First-principles data

At the r2SCAN meta-GGA level, ReAlSi [I4mm] shows a volume per atom of 13 Å³/atom.